otherwise H-terminated Si(110), band of the Si-H stretch of SiH2 bonded to Cl and Si (2 modes per cell) at the reacting site before the step SiH2Cl* → SiH* + HCl(g) (at two bonded surface atoms (Si-SiH2Cl and Si-H)), 1.3 nm² cell by PBEsol (remark: not checked against measurements) => IR band intensity per simulation cell (electric field along the surface normal) 2.3 km/mol
OH-terminated amorphous SiO2 (4.1 OH nm⁻²), band of the antisymmetric N-C stretch of CH3 bonded to N (mixed with the rock of CH3 bonded to N; one mode per cell) at the reacting site after the step O-H* + O-Hf(C5H5)(NMe2)2* → (O)2Hf(C5H5)(NMe2)* + HNMe2 (earlier: HfCp(NMe2)3 binds at O-H and loses NMe2 as HNMe2), 1.5 nm² cell by PBEsol (remark: not checked against measurements; one small patch, and a learned potential made the glass; the product may have lower forms; rough, from few k-points) => in-plane infrared intensity Ix + Iy per cell 36 km/mol
β-Si3N4(0001) with 6.0 NH2/nm² and 6.0 NH/nm², band of the C-C stretch of CH bonded to two C and Hf (the higher in wavenumber of 2 such; 2 modes per cell) at the reacting site after the step N-H* + HfCp(NMe2)3 → N-Hf(C5H5)(NMe2)2* + HNMe2, 1.5 nm² cell by r2SCAN+rVV10 (remark: not checked against measurements; the product may have lower forms) => IR band intensity per simulation cell (electric field along the surface normal) 0.0 km/mol
Ge(100)-(2×1), with one H on each dimer atom, band of the bend of GeH bonded to three Ge (16 modes per cell), 1.3 nm² cell by PBEsol (remark: not checked against measurements; rough, from few k-points) => in-plane infrared intensity Ix + Iy per cell 8800 km/mol
Si0.25Ge0.75(001)-2×1:H (termination intact outside the reaction site), band of the antisymmetric deformation of GeH3 bonded to Si (4 modes per cell) at the reacting site after the step Ge2H6(g) → GeH3* + GeH3* (at the two atoms of one dimer (bare Si and bare Si)), 2.5 nm² cell by PBEsol (remark: not checked against measurements; the product may have lower forms; rough, from few k-points) => in-plane infrared intensity Ix + Iy per cell 240 km/mol
hydroxylated hexagonal La2O3(0001), with 10.0 OH per nm², band of the O-H stretch of hydrogen-bonded OH bonded to three La (one mode per cell), 1.2 nm² cell by PBEsol (remark: not checked against measurements; one of several forms of this termination; rough, from few k-points) => in-plane infrared intensity Ix + Iy per cell 2900 km/mol
hydroxylated m-HfO2(-111) surface (OH coverage: 2.3 nm⁻² terminal, 2.3 nm⁻² bridging), band of the O-H stretch of hydrogen-bonded OH bonded to two Hf (one mode per cell) at the reacting site before the step OH* + aniline → NHPh* + H2O, 1.3 nm² cell by PBEsol (remark: not checked against measurements) => IR band intensity per simulation cell (electric field along the surface normal) 47 km/mol
surface-hydroxylated α-Al2O3(0001) with bridge-bonded OH at an areal density of 15.3 nm⁻², band of the bend of CH bonded to two C and Hf (mixed with the bend of OH bonded to two Al; the 6th highest in wavenumber of 8 such; one mode per cell) at the reacting site after the step O-H* + Hf(MeCp)2Me(OMe) → O-Hf(MeCp)2(OMe)* + CH4, 1.4 nm² cell by rev-vdW-DF2 (remark: not checked against measurements; the product may have lower forms) => IR band intensity per simulation cell (electric field along the surface normal) 3.0 km/mol